DFT results

luberoite (Pt5Se4) by r2SCAN+rVV10 → E_form -0.4 eV per atom; vs lab value: formation enthalpy = -265.4 kJ/mol (298 K)